Simulation summary

| Compound | Case | Theory | Remark | Initial-state component of the O 1s binding-energy shift with respect to O bonded to one other O in the free O3 molecule [eV] |
|---|---|---|---|---|
| fluorinated (-111) surface of monoclinic HfO2 with 18.3 F atoms per nm² | O atom (bonded to O, and to Hf of the surface) of intact adsorbed O3, coverage 0.76 × 10¹⁴ cm⁻² | r2SCAN ΔSCF on r2SCAN+rVV10 geometries | not checked against measurements; the surface is metastable, as it has a lower form | 1.73 |